Crystal & Case & Method & Remark & Result \\
\hline
AlN(0001), with three F for every four top Al atoms & surface Al atom (bonded to 3 N, and to Cl of the adsorbate; 1.7 Å below the adsorbate-free surface's top heavy atom; one of 3 alike) beside intact adsorbed SiCl4, coverage 1.00 per nm² & PBEsol ΔSCF on r²SCAN+rVV10 geometries & its lab check passed, but had no case like this; the slab has an unscreened polarization field; the slab's own field lowers the top's lines by roughly 0.55 eV against the substrate's; its calibration, in a metal, may not carry over; at best metastable, as a reacted form is lower; a bond of the surface opens & Al 2p3/2 core-level binding energy (CLBE, from the surface's pre-adsorption vacuum level, aligned to one measured peak) 80.35 eV \\
bare Al(111) & surface Al atom (bonded to 9 Al, and to O of the adsorbate; 0.2 Å above the adsorbate-free surface's top heavy atom) beside the adsorbed product of the step AlMe2(OiPr) → AlMe(OiPr)* + Me*, coverage 0.91 per nm² & r²SCAN ΔSCF on r²SCAN+rVV10 geometries & its lab check passed, but had no case like this; the product may have lower forms & Al 2p3/2 BE (vs. EF, one-point calibration to experiment) 73.16 eV; Al 2p3/2 core-level shift with respect to the substrate line 0.51 eV; initial-state contribution to the substrate-referenced aluminum 2p3/2 binding-energy shift 0.41 eV; final-state contribution to the Al 2p3/2 core-level shift relative to the substrate peak 0.10 eV \\